Within r²SCAN+rVV10, the band of the torsion of OH bonded to Si (one mode per cell) at the reacting site before the step Hf-O-H* + ZnEt2 → Hf-O-ZnEt* + C2H6 (earlier: HfCl4 binds at O-H and loses Cl as HCl, then H2O replaces the grafted group's Cl with OH, releasing HCl (three times)) on α-cristobalite SiO2(101) with 4.9 single silanols per nm² (1.6 nm² cell) is found to have a share of the named motion in the band of 76 %.

The band of the rock of CH3 bonded to C (mixed with the C-C stretch of CH3 bonded to C; 2 modes per cell) at the reacting site after the step O-H* + Ru(EtCp)2 → O-Ru(EtCp)* + EtCpH on hydroxylated α-Al2O3(0001), with 15.3 bridging OH per nm² (1.4 nm² cell) was studied in r²SCAN+rVV10 (remark: the product may have lower forms), where its share of the named motion in the band equals 35 %.

The band of the rock of BH2 bonded to C and Si (mixed with the antisymmetric Si-C stretch of C bonded to B and three Si; one mode per cell) at the reacting site after the step BH3(g) → BH2* + H* (at the two atoms of one dimer (bare Si and bare C)) on bare silicon (001) surface with a 2×1 reconstruction (2.4 nm² cell) was studied in r²SCAN+rVV10 (remark: the product may have lower forms), where its share of the named motion in the band equals 63 %.